DFT results

Crystal	Case	Theory	Remark	Shortest bond from adsorbate C to surface W [Å]
acetic acid adsorbed on bare W(110)	coverage 0.88 per nm², intact	rev-vdW-DF2	at best metastable, as a reacted form is lower in r2SCAN+rVV10	2.21